First-principles data

4H-silicon carbide (No. 186), B_C defect, 4H polytype, charge 0, spin 1/2, on the quasi-cubic site of C, about C1 symmetry, nucleus: C with 4 Si at 1.87 to 1.90 Å, 3.15 Å from the atom with the most spin; PBEsol on HSE06 geometries; A_iso(¹³C) 1.61 MHz; ¹³C anisotropic hyperfine parameter b (A∥ = a + 2b) 2.76 MHz; atomic spin population (Voronoi partitioning) 0.024 electrons